Relaxed structures from a DFT study of Si on Al's site next to Y on Al's site in AlN (P63mc)

They can include metastable forms, forms that only their symmetry keeps from distorting, and reference structures, such as a clean host or a free molecule. Many lattices were held, and may come from another functional. Learned potentials proposed many of the starting structures, and made any amorphous part.

A supercell with the defect (78 Al, 80 N, 1 Si and 1 Y atoms, net moment 1 μB), relaxed in HSE06:
160
Lattice="-12.4285 0 0 6.2142 -5.3817 9.9579 -1.5536 13.4542 0" pbc="T T T"
Al -6.216 1.798 0.003
Al -3.105 1.799 0.005
Al -10.87 4.487 0.033
Al -6.215 7.167 0.013
Al -3.109 7.168 0.005
Al -10.881 9.864 0.009
Al -7.774 9.875 0.008
Al -1.542 9.866 0.022
Al -12.431 12.551 0
Al -9.321 12.556 0.002
Al -6.22 12.576 0.025
Al -3.106 12.563 0.013
N -0.025 7.189 1.841
N -10.875 -0.909 1.901
N -7.768 -0.911 1.9
N -4.662 -0.885 1.915
N -1.551 -0.906 1.906
N -9.316 1.762 1.874
N -6.213 1.792 1.903
N -3.099 1.802 1.907
N 0.001 1.757 1.861
N -7.74 4.492 1.872
N -4.652 4.485 1.895
N -1.568 4.507 1.869
N -9.288 7.198 1.863
N -6.212 7.171 1.911
N -3.119 7.177 1.897
N -10.888 9.85 1.921
N -7.765 9.881 1.903
N -4.664 9.871 1.886
N -1.545 9.862 1.924
N -10.868 4.497 1.985
Al -0.055 3.544 2.431
Al -1.558 6.298 2.449
Al -10.874 6.371 2.401
Al -10.873 0.888 2.48
Al -7.761 0.882 2.492
Al -4.654 0.908 2.501
Al -1.554 0.886 2.494
Al -9.255 3.548 2.456
Al -6.199 3.589 2.49
Al -3.098 3.601 2.505
Al -7.766 6.275 2.478
Al -4.661 6.275 2.49
Al -0.01 8.942 2.513
Al -9.31 8.983 2.49
Al -6.212 8.973 2.479
Al -3.118 8.975 2.479
Al -10.878 11.651 2.493
Al -7.763 11.666 2.5
Al -4.663 11.656 2.487
Al -1.552 11.656 2.499
N -0.212 3.421 4.269
N -9.091 3.451 4.304
N 1.53 6.656 4.255
N -9.333 -1.821 4.394
N -6.193 -1.786 4.395
N -3.118 -1.806 4.389
N 0.005 -1.814 4.399
N -7.732 0.839 4.391
N -1.582 0.839 4.392
N -4.644 0.908 4.396
N 1.56 0.887 4.386
N -6.155 3.585 4.388
N -3.094 3.626 4.403
N -7.79 6.272 4.386
N -4.659 6.286 4.391
N -1.535 6.377 4.362
N -9.287 9.039 4.389
N -6.217 8.965 4.388
N -3.127 8.987 4.385
N -0.042 8.861 4.451
Y 1.513 4.542 4.9
Al -7.759 -0.933 4.983
Al -4.65 -0.883 4.981
Al -1.566 -0.93 4.983
Al 1.553 -0.907 4.979
Al -9.271 1.743 4.969
Al -0.04 1.73 4.965
Al -6.202 1.789 4.975
Al -3.092 1.816 4.977
Al -7.703 4.458 4.971
Al -4.636 4.494 4.987
Al -1.512 4.526 5.001
Si -0.002 7.083 5.015
Al -6.22 7.172 4.972
Al -3.127 7.209 4.971
Al -9.291 7.272 4.964
Al -1.573 9.849 4.99
Al 1.543 9.837 4.981
Al -7.742 9.893 4.986
Al -4.674 9.867 4.981
N -0.009 7.216 6.827
N -6.211 -3.586 6.889
N -3.111 -3.589 6.884
N -0.012 -3.58 6.884
N 3.104 -3.588 6.876
N -7.763 -0.91 6.884
N -4.657 -0.896 6.884
N -1.56 -0.903 6.885
N 1.553 -0.896 6.877
N -6.21 1.793 6.882
N -3.106 1.8 6.884
N -0.001 1.798 6.871
N 3.112 1.789 6.875
N -7.766 4.48 6.876
N -4.661 4.492 6.883
N -1.563 4.489 6.909
N -9.336 7.175 6.865
N -6.221 7.17 6.873
N -3.108 7.179 6.872
N 1.567 4.475 7.117
Al -6.205 -1.792 7.479
Al -3.112 -1.795 7.479
Al -0.002 -1.788 7.467
Al 3.106 -1.793 7.463
Al -7.765 0.89 7.456
Al -4.655 0.896 7.469
Al -1.552 0.897 7.459
Al 1.554 0.902 7.462
Al -6.209 3.593 7.464
Al -3.115 3.594 7.473
Al -0.017 3.582 7.525
Al 3.135 3.57 7.525
Al -7.777 6.272 7.464
Al -4.664 6.28 7.47
Al -1.559 6.28 7.469
Al 1.545 6.292 7.515
Al -6.215 8.962 7.464
Al -3.11 8.971 7.471
Al -0.008 9.005 7.472
Al 3.103 8.973 7.467
N 4.655 0.896 9.35
N -4.658 -4.497 9.356
N -1.549 -4.488 9.366
N 1.553 -4.476 9.369
N 4.656 -4.485 9.361
N -6.204 -1.791 9.388
N -3.111 -1.795 9.386
N 0.005 -1.795 9.363
N 3.106 -1.796 9.359
N -4.655 0.894 9.38
N -1.547 0.896 9.354
N 1.552 0.898 9.365
N -6.212 3.598 9.359
N -3.114 3.6 9.373
N -0.022 3.575 9.412
N 3.134 3.577 9.415
N -7.775 6.276 9.369
N -4.66 6.278 9.373
N -1.544 6.292 9.364
N 1.542 6.313 9.398
Al -6.211 -3.604 9.937
Al -3.108 -3.603 9.946
Al -1.543 -0.894 9.943
Al 4.653 -0.892 9.938
Al -6.225 1.803 9.919
Al -3.09 1.804 9.934
Al 1.553 4.487 9.927
Al 1.557 -0.897 9.955
